Simulation summary

DD-PBE0 on HSE06 geometries run on diamond cubic Si (Fd-3m), substitutional palladium atom, charge -1, spin 1/2, about C1 symmetry, nucleus: Si with 3 Si at 2.34 to 2.37 Å and 1 Pd at 2.35 Å, 2.35 Å from the atom with the most spin (remark: not the lowest state that a search found; the ground state is unsure; rough, as it's sensitive to the k-mesh; the isotropic part lacks core polarization) finished: ²⁹Si isotropic hyperfine coupling constant = -121 MHz, anisotropic ²⁹Si hyperfine constant b (A∥ = a + 2b) = -18.2 MHz